formula; case; theory; remark; result
β-Si3N4(0001) with 6.0 NH2 and 6.0 NH per nm²; "N atom (in ClH7HfN3Si; bonded to H, Si and Hf) of the adsorbed product of the step Hf-N-H* + SiH2Cl2 → Hf-N-SiH2Cl* + HCl (earlier: HfCl4 binds at N-H and loses Cl as HCl, then NH3 replaces the grafted group's Cl with NH2, releasing HCl (three times)), coverage 0.67 per nm²"; r²SCAN+rVV10; the product may have lower forms; "length of the N–H bond 1.01 Å; length of the N–Si bond 1.72 Å; length of the N–Hf bond 2.07 Å; vertical distance above the highest heavy atom of the adsorbate-free surface 1.8 Å"
amorphous Si2N2O with 1.7 NH2, 3.4 OH and 3.4 NH per nm²; "surface N atom (bonded to H and 2 Si; 1.9 Å below the surface's top heavy atom; one of 3 alike)"; r²SCAN+rVV10; "one small patch, and a learned potential made the glass; the surface is metastable, as it has a lower form"; "length of the N–H bond 1.01 Å; smallest bonded N–Si distance 1.72 Å; N-Si bond length (max) 1.73 Å"
pristine rhodium (111) substrate; "N atom (in H3N2; bonded to 2 H and N, and to Rh of the surface) of the adsorbed product of the step N2H4 → NHNH2* + H* (N2H4 dissociates at a bond to H), θ = 1.01 nm⁻²"; r²SCAN+rVV10; the product may have lower forms; "length of the N–H bond 1.02 Å; r(N-N) 1.44 Å; adsorbate–surface N–Rh bond length 2.12 Å; vertical distance above the highest heavy atom of the adsorbate-free surface 2.0 Å"
α-cristobalite SiO2(101) with 4.9 single silanols per nm²; "N atom (in Cl3H3MoN2; bonded to H, N and Mo) of the adsorbed product of the step O-MoCl4* + N2H4 → O-MoCl3(NHNH2)* + HCl (earlier: MoCl5 binds at O-H and loses Cl as HCl), coverage 0.61 per nm²"; r²SCAN+rVV10; the product may have lower forms; "length of the N–H bond 1.02 Å; r(N-N) 1.33 Å; length of the N–Mo bond 1.97 Å; vertical distance above the highest heavy atom of the adsorbate-free surface 1.1 Å"
amorphous HfO2 with 6.7 OH per nm²; "N atom (bonded to 2 H and N; accepting an H bond from O, donating an H bond to O) of intact adsorbed N2H4, coverage 0.84 per nm²"; r²SCAN+rVV10; one small patch, and a learned potential made the glass; "length of the N–H bond 1.02 Å; r(N-N) 1.44 Å; d(H···A) of the H-bond accepted from O 1.96 Å; H···O hydrogen-bond length (as donor) 2.15 Å; vertical distance above the highest heavy atom of the adsorbate-free surface -1.1 Å"
clean AlN(10-10) surface; "surface N atom (bonded to H and 3 Al; level with the adsorbate-free surface's top heavy atom) beside reacted MeOH (split into CH3O (on Al) and H (on N)), θ = 1.08 nm⁻²"; r²SCAN+rVV10; other products may be lower; "length of the N–H bond 1.02 Å; smallest bonded N–Al distance 1.88 Å; N-Al bond length (max) 1.92 Å"
pristine ruthenium (0001) substrate; N atom (bonded to 2 H and C, and to Ru of the surface) of intact adsorbed BuNH2, θ = 0.99 nm⁻²; r²SCAN+rVV10; -; "length of the N–H bond 1.02 Å; length of the N–C bond 1.48 Å; adsorbate–surface N–Ru bond length 2.21 Å; vertical distance above the highest heavy atom of the adsorbate-free surface 2.3 Å"
GaN(10-10) with one NH2 on each surface Ga atom and one H on each surface N atom; "surface N atom (bonded to 2 H and Ga, and to Hf of the adsorbate; 0.1 Å above the adsorbate-free surface's top heavy atom) beside the adsorbed product of the step N-H* + HfCl4 → N-HfCl3* + HCl, θ = 1.01 nm⁻²"; r²SCAN+rVV10; the product may have lower forms; "length of the N–H bond 1.02 Å; length of the N–Ga bond 1.97 Å; N–Hf(ads) bond length 2.29 Å"